First-principles data

Crystal, Space group, System, Theory, Remark, E_f [eV/atom], experiment
Ca2NbSnO6, P4/mmm, -, LDA, -, -2.86, -
HfCo4Cd8, I4/mmm, -, PBE, -, 0.22, -
Ta6HfC7, Immm, -, r²SCAN, -, -0.81, -
AgInS2, R-3m, -, PBEsol, -, -0.39, -
Ni4TiGeO8, F-43m, -, RPBE, not the ground state; doubtful: it includes the strain energy of another functional's geometry, -1.22, -
Ti4GaAl3, Cmmm, -, optB88-vdW, doubtful: it includes the strain energy of another functional's geometry, -0.43, -
Ti5SnP6, C2/m, -, PBE, -, -0.86, -
K4Cl3Br, R-3m, -, RPBE+D3, doubtful: it includes the strain energy of another functional's geometry, -2.10, -
GaNO4, I-4, -, LDA, -, -0.93, -
W2SeTe3, P3m1, -, LDA, doubtful: it includes the strain energy of another functional's geometry, -0.20, -
NbWO4, -, nanosheet, r²SCAN, doubtful: it includes the strain energy of another functional's geometry, -2.24, -
Hf2Sn3O10, R-3m, -, r2SCAN+rVV10, doubtful: it includes the strain energy of another functional's geometry, -2.58, -
NbV3C2N2, Pmm2, -, r²SCAN, doubtful: it includes the strain energy of another functional's geometry, -0.76, -
CdSiAsI, P3m1, -, rev-vdW-DF2, -, 0.23, -
Pb2ZrTiO6, P4/mmm, -, PBEsol, -, -2.41, -
FeCo2Pt, Cm, -, PBE, -, -0.05, -
Sn4GeSi7, Cm, -, r2SCAN+rVV10, doubtful: it includes the strain energy of another functional's geometry, 0.19, -
SnSi7C8, Cm, -, TPSS, doubtful: it includes the strain energy of another functional's geometry, -0.18, -
chalcopyrite ZnSnAs2, -, -, PBE+D3(BJ), -, -0.13, formation enthalpy -58.6 kJ/mol
CsRbGe2Cl6, P4/mmm, -, MACE-MPA-0 (machine-learned potential), -, -1.43, -
Ca3Hf3Sn2C2, P-4m2, -, r²SCAN, -, -0.43, -
Hf2Zr3N5, R-3m, -, PET-OMAD-S (machine-learned potential), -, -1.97, -
Hf2TiWSi8, C222, -, PET-OMAD-S (machine-learned potential), -, -0.55, -
YLuAl2O6, Pmma, -, PBE, -, -3.31, -
Nb5C2Ge2Sn, R3m, -, PET-MAD-S 1.6 (machine-learned potential), -, 0.19, -
ScTaO4, P-4m2, -, PBEsol, -, -3.17, -
RbEu2Ta3O10, P4/mmm, -, PBE+U, -, -3.34, -
rock-salt GeSe, Fm-3m, -, LDA, -, -0.22, "GeSe (Pnma): formation enthalpy -50.3 kJ/mol, or -0.261 eV/atom (298.15 K, fluorine combustion calorimetry)"
In2TeS, R-3m, -, WC, doubtful: it includes the strain energy of another functional's geometry, -0.33, -
Ga2GeSiO7, Cm, -, PBE+D3, doubtful: it includes the strain energy of another functional's geometry, -1.98, -
HoFe6Al6, Immm, -, PBE, -, -0.39, -
MoSiC2, P63mc, -, LDA, -, 0.29, -